DFT results

Formula	Case	Functional	Remark	Result
α-cristobalite SiO2(101) with 4.9 single silanols per nm²	band of the O-H stretch of OH bonded to Si (one mode per cell) at the reacting site before the step O-SiMe3* + MgCp2 → O-Mg(C5H5)* + Si(C5H5)Me3 (earlier: SiMe3(NMe2) binds at O-H and loses NMe2 as HNMe2), 1.6 nm² cell	GGA-PBEsol	not checked against measurements; rough, from few k-points	per-cell infrared absorption intensity summed over x and y in the surface plane 250 km/mol
uncovered amorphous InGaZnO4	band of the symmetric Zn-C stretch of CH3 bonded to two Zn (one mode per cell) at the reacting site after the step AlMe2* → AlMe* + Me* (earlier: AlMe3 monomer dissociates at its bond to Me), simulation cell of 1.2 nm²	GGA-PBEsol	not checked against measurements; one small patch, and a learned potential made the glass; the product may have lower forms	IIR per cell (E ⊥ surface) 4.1 km/mol
clean, 2×1-reconstructed (001) face of silicon	band of the twist of BH2 bonded to C and Si (one mode per cell) at the reacting site after the step BH3(g) → BH2* + H* (at the two atoms of one dimer (bare Si and bare C)), simulation cell of 2.4 nm²	r²SCAN+rVV10	not checked against measurements; the product may have lower forms	IIR per cell (E ⊥ surface) 0.0 km/mol
NH2/NH-terminated β-Si3N4(0001) (6.0 NH2 nm⁻², 6.0 NH nm⁻²)	band of the Si-N stretch of NH2 bonded to Hf and Si (4 modes per cell) at the reacting site after the step N-HfCl3* + NH3 → N-HfCl2(NH2)* + HCl (earlier: HfCl4 binds at N-H and loses Cl as HCl), simulation cell of 1.5 nm²	GGA-PBEsol	not checked against measurements; the product may have lower forms; less sure, as it couples to atoms that were held; rough, from few k-points	per-cell infrared absorption intensity summed over x and y in the surface plane 680 km/mol